Calculated properties

1. β-trisilicon tetranitride in #176, Pt on the Si site, net spin moment: 1 μB for charge +1, 0 μB for charge 0: DD-r²SCAN transition level above valence band (+1/0) 1.34 eV, transition level below conduction band (+1/0) 5.61 eV
2. gallium mononitride, interstitial F atom paired with Ge on the Ga site, ground-state structure at each charge state q: DD-r²SCAN (remark: the pair may not be bound; not checked against measurements) transition level above valence band (+2/0) 0.32 eV, pressure coefficient of the transition level's height above the valence band (+2/0) -15 meV/GPa, pressure coefficient of the transition level's depth below the conduction band (+2/0) 53 meV/GPa
3. interstitial O in amorphous InGaZnO4, at a site where it rests at charge 0 as a peroxide ion, with O bonded to Ga at 1.88 Å, Zn at 1.98 Å, and O bonded to Zn at 2.02 Å, In at 2.45 Å: r2SCAN (remark: a learned potential made the glass; not checked against measurements, and a related check on crystals missed; one site in one model; includes a lasting rearrangement of the glass) transition level above valence band (0/-2) 0.47 eV
4. monoclinic ZrO2 in P21/c, S on O's site, on the O site with 3 Zr neighbours at a mean 2.09 Å, net spin 1 μB at charge +5 and 0 μB at charge +4, in a metastable form at charge +4: DD-r²SCAN (remark: it has rearranged away from the named sites; one charge is never the lowest (negative U); an unsure charge correction; the host itself traps this carrier about as well) transition level above valence band (+5/+4) 0.91 eV, transition level below conduction band (+5/+4) 5.10 eV
5. cubic yttrium sesquioxide, interstitial Cu atom: r²SCAN with HSE06 band edges (remark: a lower state may be missing; less sure for a partly filled d or f shell; the carriers may be the host's own; a charge may not be stable; the host's gap may be too narrow) transition level above valence band (+3/+2) 0.65 eV, transition level below conduction band (+3/+2) 5.00 eV
6. monoclinic gallium sesquioxide, O vacancy paired with an O vacancy, 3-fold Ga-coordinated O site (mean distance 1.91 Å) and 3-fold Ga-coordinated O site (mean distance 1.87 Å), total magnetic moment 0 μB for q = +2 and 1 μB for q = +1: r2SCAN (remark: one charge is never the lowest (negative U); this method missed its lab check) transition level above valence band (+2/+1) 2.49 eV, transition level below conduction band (+2/+1) 0.53 eV
7. alpha-aluminum(III) oxide, Fe on the Al site, net spin moment: 5 μB for charge 0, 4 μB for charge -1: DD-r²SCAN transition level above valence band (0/-1) 5.33 eV, transition level below conduction band (0/-1) 4.82 eV
8. ordered Sc0.125Al0.875N in #8, Ni on the Al site, ordered alloy, Wyckoff position 2a, coordinated by 4 N at an average distance of 1.91 Å: DD-RSH-CAM (remark: less sure for a partly filled d or f shell; this method missed its lab check) transition level above valence band (+1/0) 0.74 eV, transition level below conduction band (+1/0) 5.27 eV, transition level above valence band (0/-1) 2.10 eV, transition level below conduction band (0/-1) 3.91 eV
9. interstitial Ru in amorphous Ta3N5, energetically preferred site of each cell, arithmetic mean over cells: HSE06 on r²SCAN geometries (remark: not checked against measurements; a learned potential made the glass; charge or spin leaves the guest in some cells) transition level above valence band (+2/+1) 1.82 eV, transition level above valence band (+1/0) 1.94 eV
10. monoclinic HfO2 in P21/c, Rh on Hf's site: DD-RSH-CAM (remark: less sure for a partly filled d or f shell) transition level above valence band (+1/0) 1.54 eV, transition level below conduction band (+1/0) 5.24 eV, transition level above valence band (0/-1) 2.26 eV, transition level below conduction band (0/-1) 4.52 eV, transition level above valence band (-1/-2) 4.64 eV, transition level below conduction band (-1/-2) 2.14 eV
11. O substitutional at the Bi site of freestanding single-layer BiOCl: rev-vdW-DF2 (remark: the same atoms are lower as another defect; such values missed their lab check) transition level above valence band (+2/0) -0.28 eV, transition level below conduction band (+2/0) 3.03 eV, transition level relative to the vacuum level (+2/0) -7.94 eV
12. indium monoantimonide, Te on the Sb site: HSE06 + a hydrogenic model with r²SCAN's band mass (remark: an unsure finite-size correction; spin-orbit coupling matters here, and is left out; this method missed its lab check) transition level above valence band (+1/0) 0.36 eV, transition level below conduction band (+1/0) 0.00 eV [experiment: InSb (F-43m): defect level below the conduction band 1 meV (for Te, shallow donor, approximate), defect level below the conduction band 0.0006 eV (for Te, donor)]